CuAu-type CuInS$_2$ by r2SCAN => Debye temperature derived from elastic moduli 288.8 K [observed: CuInS2 (chalcopyrite, I-42d): Debye temperature 264 K]
orthorhombic ScCuSTe in Pmm2, no. 25, -1% strain applied along the [001] axis by r2SCAN => longest S bond length in the first coordination shell 2.441 Å
tetragonal Zn$_2$SSe in P$\bar{4}$m2, no. 115, +0.75% equibiaxial strain in (001) by LAK (remark: doubtful: the cell isn't fully relaxed) => atomic volume 22 Å³ per atom
cubic Sr$_2$FeWO$_6$ in Fm$\bar{3}$m, no. 225 by PBEsol => formation enthalpy -2.5 eV atom⁻¹